Calculated properties

GaAl(BO3)2 (R-3) by r2SCAN => calculated band gap 5.80 eV
CsB2AsO6 (No. 33) by r2SCAN => calculated band gap 5.20 eV
NaCaI3 (No. 148) by G0W0 with spin-orbit coupling => calculated band gap 5.91 eV
Cu2Al2Te3Se (No. 5) by r²SCAN+rVV10 => calculated band gap 1.40 eV
V7SbO20 (No. 1) by HSE06 => calculated band gap 2.78 eV
PbGeTeSe (No. 160) by HSE06 => calculated band gap 0.99 eV
Cs2KBi (P63/mmc) by HSE06+D3 => calculated band gap 0.56 eV
CdZn2Se3 (No. 36) by HSE06 => calculated band gap 2.14 eV